Formula, Space group, Method, Remark, "Energy of mixing ΔE_mix (reference states: Ba2SrFeO6 and Ca2SrFeO6, both in space group I4/m) [meV/atom]"
BaCa3Sr2Fe2O12, "P-4, #81", DFT-PBEsol, doubtful: the cell and its end members may not have kept one structure, 7.082